DFT results

- C36 HfZn2 [P63/mmc]: r2SCAN meta-GGA shear modulus 75.7 GPa, Young's modulus 188 GPa, Poisson ratio 0.24, density 10.6 g/cm³, hydrostatic bulk modulus 122 GPa, universal anisotropy index 0.00